Cd$_2$SSe (R3m, no. 160), +3.6% shear strain between [11-20] and [0001]
functional: vdW-DF2
remark: doubtful: the gap is so narrow that the bands may be inverted
m$_h$* (harmonic average over directions): 0.127 m_e